{"compound": "Ru(0001) (clean surface)", "system": "Ga atom (bonded to 3 C, and to 3 Ru of the surface) of intact adsorbed GaMe3, surface concentration Γ = 0.99 nm⁻²", "method": "r²SCAN ΔSCF on r²SCAN+rVV10 geometries", "remark": "not checked against measurements; at best metastable, as a reacted form is lower", "core-level Ga 2p3/2 binding-energy shift (relative to Ga bonded to 3 C in gaseous GaMe3, after adding the adsorbate-free surface's work function) [eV]": -1.91, "initial-state part of the Ga 2p3/2 shift (relative to Ga bonded to 3 C in gaseous GaMe3, after adding the adsorbate-free surface's work function) [eV]": 1.13, "final-state (screening) part of the Ga 2p3/2 shift (relative to Ga bonded to 3 C in gaseous GaMe3, after adding the adsorbate-free surface's work function) [eV]": -3.04}
{"compound": "α-quartz SiO2", "space_group": "P3221", "system": "interstitial Ir, in its lowest form at each charge", "method": "r²SCAN", "remark": "not checked against measurements", "Ω_rel at q = 0 [Å³]": 28.9}